Computed values

## reaction Ir(acac)* + O* → Ir* + CH3C(O)2CHC(CH3)O* on Ir(100), acac: acetylacetonate
harmonic transition-state theory on RPBE//rev-vdW-DF2 results
log10 of the forward rate coefficient in s⁻¹ per surface site at 200 °C, for unit coverages of the reactants: -4.1
log10 of the forward rate coefficient in s⁻¹ per surface site at 300 °C, for unit coverages of the reactants: -1.0
log10 of the forward rate coefficient in s⁻¹ per surface site at 400 °C, for unit coverages of the reactants: 1.1
log10(k_rev/s⁻¹) at 300 °C, per site at unit coverages: 5.0

## Rh(CH2CHCH2)3* dissociation into Rh(CH2CHCH2)2* and CH2CHCH2* on O-precovered Rh(111) (10.2 O/nm²), 1.57 nm² surface supercell
harmonic transition-state theory on rev-vdW-DF2 results
remark: this method missed its lab check on clean surfaces' barriers; an adsorbed state may be short-lived; the path may rise further; only an estimate, as no saddle converged; may be too fast, as any rise to the separated fragments isn't counted
log10 k_fwd (s⁻¹) at 200 °C: 10.3
log10 k_fwd (s⁻¹) at 300 °C: 10.7
log10 k_fwd (s⁻¹) at 400 °C: 11.0

## elementary step CH3CHCH2* → CH3CHCH* + H* on the Al/Cu-terminated θ-CuAl2(101) surface
harmonic transition-state theory on RPBE//rev-vdW-DF2 results
remark: the reactant is unbound in this method, so this means little
log10 k_fwd (s⁻¹) at 200 °C: 3.1
log10 k_fwd (s⁻¹) at 300 °C: 4.9
log10 k_fwd (s⁻¹) at 400 °C: 6.1

## the reaction (CH3)3CNH2* → CH3C(CH2)(CH3)NH2* + H* on Ru(0001) precovered with 9.8 O per nm², 1.02 nm² cell
harmonic transition-state theory on RPBE//rev-vdW-DF2 results
remark: may be too fast, as any rise to the separated fragments isn't counted
log10 k_fwd (s⁻¹) at 200 °C: 1.3
log10 k_fwd (s⁻¹) at 300 °C: 3.3
log10 k_fwd (s⁻¹) at 400 °C: 4.6

## the reaction Mo(PhEt)2* → Mo(cyclo[C(CHCH3)CHCHCHCHCH])(PhEt)* + H* on Mo(110) precovered with 9.1 H per nm², 1.75 nm² cell, PhEt: ethylbenzene
harmonic transition-state theory on r2SCAN+rVV10//rev-vdW-DF2 results
remark: the same calculation in rev-vdW-DF2 missed its lab check on clean surfaces' barriers; may be too fast, as any rise to the separated fragments isn't counted
log10 k_fwd (s⁻¹) at 200 °C: 11.2
log10 k_fwd (s⁻¹) at 300 °C: 11.6
log10 k_fwd (s⁻¹) at 400 °C: 11.9

## surface reaction CHC(C)NCCHN_ads → CHC(C)N_ads + CCHN_ads at the Co/Si-terminated (110) surface of CoSi2
harmonic transition-state theory on rev-vdW-DF2 results
remark: this method missed its lab check on barriers
log10 k_fwd (s⁻¹) at 200 °C: 5.1
log10 k_fwd (s⁻¹) at 300 °C: 6.5
log10 k_fwd (s⁻¹) at 400 °C: 7.5
log10(k_rev/s⁻¹) at 300 °C, per site at unit coverages: -2.8